DFT results

## Na2LiN9 in C2/m
HISS results
remark: doubtful: it includes the strain energy of another functional's geometry
energy of mixing from NaN3 and LiN3 in the R-3m structure: 8.995 meV/atom